Calculated properties

Compound  System  Theory  Remark  Greatest depth of the F (below the host's highest atom, negative above it) [Å]  Closest approach of the projectile to any Hf atom [Å]  Closest approach of the projectile to any O atom [Å]
bare monoclinic HfO2(-111)  one impact of a neutral 5 eV F atom, incident along the normal, aimed at a point 0.1 Å from the highest Hf atom, on a line that passes 1.69 Å from O at the top and 0.10 Å from Hf 0.9 Å below the top, slab at 0 K  r²SCAN molecular dynamics  one trajectory, not a mean  -0.59  1.49  1.85